## Ti15RhAl8C8 (P3m1)
PBEsol results
density of states N(E) averaged over approximately E_F ± 0.4 eV: 0.468 states/eV per atom

## Ti3Co2Cu(10-10) (P-3m1), thickness t = 7.2 Å
BEEF-vdW results
remark: doubtful: it includes the strain energy of another functional's geometry
surface energy γ: 2.2 J m⁻²